Ba4Mg2AgAuSn4 in Imm2 / PET-OMat-S (machine-learned potential) (remark: without LO-TO splitting) / highest zone-center phonon 248 cm⁻¹